Q: What does r2SCAN meta-GGA give for orthorhombic GaZnPS in #25?
A: The volume is 20.1 Å³ per atom.

Task: estimate the r2SCAN meta-GGA result for Ra4Ta4O11 in P4/mmm.
Answer: formation energy -2.84 eV per atom

Q: What does r2SCAN+rVV10 give for Ag2MgSiS4 in I-42m?
A: The bulk modulus is 67 GPa.

Task: estimate the the RPA on formation and cohesion (on r2SCAN's orbitals) result for hexagonal platinum telluride (Pt2Te) in #194.
Answer: cohesive energy by the RPA 4.61 eV per atom and formation energy by the RPA -0.153 eV per atom